We ran optB88-vdW//rev-vdW-DF2 on adsorbed Al(CH$_{2}$CHCH$_{2}$)I$_{2}$ on Al/Co-terminated CoAl(110) (remark: the same calculation in rev-vdW-DF2 missed its lab check on binding energies; an adsorbate has partly split; close to its periodic image, so may depend on the cell's size; some starts fell apart, so it may be short-lived) and found that its harmonic free energy of adsorption at 10 Pa (200 °C) is -1.76 eV, its harmonic free energy of adsorption at 10 Pa (300 °C) is -1.44 eV and its harmonic free energy of adsorption at 10 Pa (400 °C) is -1.12 eV. We ran r2SCAN-D4//ωB97X-D3(BJ) on the gas-phase dissociative electron attachment e⁻ + SnHCl → SnCl⁻ + H (remark: not checked against measurements) and found that its thermochemical threshold energy at 0 K is 1.01 eV. When GaAs (F-43m) with Sn on 3.12% of the Ga sites (6.9×10²⁰ cm⁻³) (periodic array of neutral dopants, at the undoped r2SCAN lattice, no spin-orbit coupling) is calculated with HSE06 on r2SCAN geometries (remark: this method missed its lab check; the sampled k-points may miss some valleys), the rise of the absorption edge (undoped host with as many electrons in jellium) is 0.771 eV, the optical effective mass (undoped host with as many electrons in jellium) is 0.194 m_e and the unscreened plasma energy (undoped host with as many electrons in jellium) is 2.21 eV. We ran DD-RSH-CAM on silicon substituting for titanium in ordered PbZr$_{0.5}$Ti$_{0.5}$O$_{3}$ [R3m] (remark: this charge state isn't settled) and found that its distance from the Si atom to its nearest neighbour, O (charge +4) is 1.62 Å, its displacement of the Si atom from the lattice site (charge +4) is 0.66 Å, its distance from the Si atom to its nearest neighbour, O (charge +3) is 1.63 Å, its displacement of the Si atom from the lattice site (charge +3) is 0.68 Å, its distance from the Si atom to its nearest neighbour, O (charge 0) is 1.78 Å and its displacement of the Si atom from the lattice site (charge 0) is 0.10 Å. When titanium substituting for copper in Cu$_{2}$O [Pn$\bar{3}$m] is calculated with r2SCAN (remark: the spin is unsure), the unpaired electrons (charge +2) is 1 and the local moment on the Ti atom (charge +2, in its PAW sphere) is 0.57 μB. When the reactant complex of the gas-phase reaction CoCp(CO) + cyclo[NHSiH2NHSiH2] → CoH(cyclo[NSiH2NHSiH2])Cp(CO) (triplet; second reactant: a molecular model of a silazane ring of two Si; surface modeled: silicon nitride) is calculated with ωB97X-D3(BJ), the H-N distance (bond that the reaction breaks) is 1.01 Å, the H-N Mayer bond order (bond that the reaction breaks) is 0.93, the Co-H distance (bond that the reaction forms) is 2.66 Å, the Co-H Mayer bond order (bond that the reaction forms) is 0.02, the Co-N distance (bond that the reaction forms) is 2.19 Å and the Co-N Mayer bond order (bond that the reaction forms) is 0.27. When a Cl atom (in Cl3Ge; bonded to Ge) of reacted GeCl4 (split into Cl3Ge (on Al and Ni) and Cl (on Al and Ni)) on clean NiAl(110) surface (coverage 1.08 × 10¹⁴ cm⁻²) is calculated with PBEsol ΔSCF on r2SCAN+rVV10 geometries (remark: not checked against measurements; other products may be lower), the core-level Cl 2p3/2 binding-energy shift (relative to Cl bonded to Ge in gaseous GeCl4, after adding the adsorbate-free surface's work function) is -3.03 eV. We ran DD-PBE0 on HSE06 geometries on substitutional antimony paired with an interstitial carbon atom in c-Si (charge 0, spin 1/2, about Cs symmetry, nucleus: Si with 4 Si at 2.34 to 2.36 Å, 5.69 Å from the atom with the most spin, mean of 2 alike) and found that its net spin on the atom (in its Voronoi cell) is 0.011 electrons.